Task: estimate the WC result for MgHgSe2 [P-4m2] (+3.6% biaxial strain in the (001) plane).
Answer: lowest q = 0 optical phonon frequency ν_opt (minus sign if imaginary) 40.96 1/cm

Q: What does vdW-DF3-opt2 give for Ag3Pd [P6_3/mmc]?
A: The ΔEf is -0.05 eV atom⁻¹.

Q: What does MACE-MPA-0 (machine-learned potential) give for RhRuZrSc [P4mm]?
A: The K0 is 153 GPa.

Q: What does r2SCAN meta-GGA give for GaIn3LuN5 [R3m]?
A: The volume is 15.0 Å³ per atom.

Task: estimate the DFT (PBEsol) result for AlNiCo2 [P4/mmm].
Answer: mean density of states in a window of roughly ±0.4 eV centred on EF 1.186 states/eV per atom, spin polarisation near the Fermi level -60.96 %, Γ-point frequency of the computational cell's topmost phonon branch 375.6 1/cm and largest local spin magnetic moment μ_spin 1.320 μB

Q: What does SevenNet-0 (machine-learned potential) give for Al2Zn2Ca [I4/mmm]?
A: The ΔEf is -0.31 eV atom⁻¹.

Q: What does r²SCAN+SOC give for Sn4Zn2S3Se3 [P3m1] (remark: doubtful: the gap is so narrow that the bands may be inverted)?
A: The hole effective mass (harmonic mean over directions) is 0.376 m0.

Q: What does MACE-MPA-0 (machine-learned potential) give for CuSr2Si [R3m]?
A: The K0 is 26 GPa.

Task: estimate the PET-OMat-S (machine-learned potential) result for RbNaLi2S2 [P4mm].
Answer: elastic stiffness coefficient c44 7.32 GPa, Poisson's ratio (Hill) 0.268, longitudinal sound velocity vl (polycrystalline) 4.192 km s⁻¹, transverse wave speed cT in a polycrystalline solid 2.359 km s⁻¹ and Debye temperature from elastic wave velocities 277.4 K

Task: estimate the r2SCAN meta-GGA result for Ga2SiTe [I-42d] (+1% uniaxial strain along [001]).
Answer: a 5.890 Å, c lattice constant 11.95 Å, ρ_calc 4.730 g/cm^3, mean nearest-neighbor separation 2.489 Å, shortest Ga nearest-neighbour distance 2.404 Å and distance from Ga to its farthest first-shell neighbor 2.404 Å

Q: What does HISS give for SnRh2Cd [Fm-3m]?
A: The mean density of states in a window of roughly ±0.2 eV centred on EF is 0.450 states/eV per atom and the average electron speed at the Fermi level is 5.023 10⁵ m/s.

Task: estimate the DD-r²SCANH result for SnPb2CaTe4 [P2/m] (uniaxial [001] strain of -1.2%).
Answer: calculated minimum direct energy gap 0.886 eV

Q: What does HSE06 hybrid DFT give for RuCoGa2 [P4/mmm]?
A: The calculated Eg is 0.00 eV.

Experimentally, unstrained ZnS (cubic, F-43m) has a band gap of 3.67 eV (298 K).
Task: estimate the WC result for cubic ZnS ((111)-plane biaxial strain: -3%, cell clamped out of plane).
Answer: calculated Eg 2.16 eV

Q: What does BEEF-vdW give for TiNiCoAl [F-43m] (at 8 GPa) (remark: without LO-TO splitting)?
A: The highest optical phonon frequency at Γ is 350 1/cm.

Q: What does HSE06 hybrid DFT give for MoZrHfN3 [P6_3mc]?
A: The mean density of states in a window of roughly ±0.4 eV centred on EF is 0.388 states/eV per atom.

Task: estimate the PET-MAD-S 1.6 (machine-learned potential) result for LaTiN2 [R-3m].
Answer: K0 179 GPa

Task: estimate the r2SCAN meta-GGA result for Zn3Cd3S5Se [P3m1].
Answer: hole effective mass (harmonic mean over directions) 0.422 m0

Task: estimate the optB88-vdW result for A15 W (uniaxial [110] strain of -0.5%).
Answer: mean density of states in a window of roughly ±0.2 eV centred on EF 0.318 states/eV per atom

Task: estimate the DFT (PBEsol) result for NiCoLaAs2 [I-4m2] (uniaxial [001] strain of -3%) (remark: without LO-TO splitting).
Answer: highest optical phonon frequency at Γ 255 1/cm

Task: estimate the r2SCAN meta-GGA result for GeSb4STe6 [P-3m1].
Answer: calculated minimum direct energy gap 0.350 eV

Q: What does DFT (PBEsol) give for Sn7Se2Te5 [C2/m] (remark: without LO-TO splitting)?
A: The highest optical phonon frequency at Γ is 131 1/cm.

Task: estimate the HSE06 hybrid DFT result for BiZn5Ba4 [C2/m].
Answer: mean density of states in a window of roughly ±0.4 eV centred on EF 0.618 states/eV per atom and Γ-point frequency of the computational cell's topmost phonon branch 167.6 1/cm

Q: What does HSE06 hybrid DFT give for CaPd2Sn [R-3m] (+4.5% uniaxial strain along [1-100]) (remark: without LO-TO splitting)?
A: The highest optical phonon frequency at Γ is 220 1/cm.